First-principles data

[DFT-LDA] SrClI (P4/nmm): E_f = -2.46 eV/atom
[DFT (PBEsol)] Al2Cu2S3Se (C2, No. 5): E_f = -0.78 eV/atom
[r2SCAN+SOC] AlAsGa3N3 (P3m1, No. 156): E_f = -0.41 eV/atom
[r2SCAN+SOC] La2Rh2Ag intermetallic (P2/m, No. 10) (remark: doubtful: it includes the strain energy of another functional's geometry): E_f = -0.61 eV/atom
[hybrid DFT (HSE06)] C5HfSi4 (Cm, No. 8): E_f = 0.61 eV/atom
[r2SCAN-L] AlC2SbSc4 (P-6m2, No. 187) (remark: doubtful: it includes the strain energy of another functional's geometry): E_f = -0.70 eV/atom
[DFT (r2SCAN)] Ta6Cd3Ag (Amm2): E_f = 0.17 eV/atom
[PET-OMat-S (machine-learned potential)] Ag3C6CoP6 (P-31m, No. 162) (remark: doubtful: it relaxed to a cell whose proportions differ from the given one's by over 8%): E_f = 1.08 eV/atom
[AM05] TaNiAs (tantalum nickel arsenide) (P63/mmc, No. 194): E_f = -0.33 eV/atom
[DFT (r2SCAN)] Mn4STe3 (R3m, No. 160) (remark: not the ground state): E_f = -0.64 eV/atom
[MACE-MPA-0 (machine-learned potential)] Pb2CuAuO4 (lead copper gold oxide) (P4/mmm, No. 123): E_f = -0.76 eV/atom
[r2SCAN+D3(BJ)-ATM] Br3Cl3Rb2Te (Cm, No. 8) (remark: doubtful: it includes the strain energy of another functional's geometry): E_f = -1.45 eV/atom
[r2SCAN+SOC] SrAuSn intermetallic (P4/nmm, No. 129): E_f = -0.67 eV/atom
[DFT (PBEsol)] TaMo3 (P2/m): E_f = -0.10 eV/atom
[DFT-LDA] BaSrAuAg intermetallic (F-43m, No. 216): E_f = -0.44 eV/atom
[MS0] Ti2RuAl intermetallic (Immm, No. 71): E_f = -0.53 eV/atom
[DFT-LDA] BrGaS (Pmn21, No. 31): E_f = -0.93 eV/atom
[DFT (PBEsol)] Rh5Ge3 (rhodium germanide) (Cmmm, No. 65): E_f = -0.46 eV/atom
[RPA@r2SCAN] WPtRh (I4mm): E_f = -0.24 eV/atom
[DFT (r2SCAN)] V3WGa2C2 (vanadium tungsten gallium carbide) (P3m1, No. 156): E_f = -0.46 eV/atom
[PET-OMat-S (machine-learned potential)] Cs2LiGaCl6 (cesium lithium gallium chloride) (P-3m1, No. 164): E_f = -1.82 eV/atom
[DFT (r2SCAN)] B3InP3Sb (P3m1, No. 156): E_f = 0.11 eV/atom
[DFT (PBEsol)] LaYMo2N6 (lanthanum yttrium molybdenum nitride) (Amm2, No. 38): E_f = -0.95 eV/atom
[PET-OMAD-S (machine-learned potential)] TiW3 (Fm-3m): E_f = -0.06 eV/atom
[BLYP] Y2NiZn intermetallic (Fm-3m, No. 225): E_f = -0.43 eV/atom
[AM05] AgCuHgSe4Si (I-4, No. 82): E_f = -0.27 eV/atom
[DFT (PBEsol)] lanthanum diselenide (LaSe2) (C2/m, No. 12): E_f = -1.69 eV/atom
[DFT-LDA] Y2B3C (Imm2): E_f = -0.58 eV/atom
[DFT-LDA] AgAl2LiSe2Te2 (C2, No. 5) (remark: doubtful: it includes the strain energy of another functional's geometry): E_f = -0.62 eV/atom
[MS0] Sc2SiTe (R3m, No. 160): E_f = -0.90 eV/atom
[DFT (PBEsol)] CaCd2Ag2 (I4/mmm): E_f = -0.15 eV/atom
[hybrid DFT (HSE06)] barium platinate (BaPtO3) (Cmcm, No. 63): E_f = -1.43 eV/atom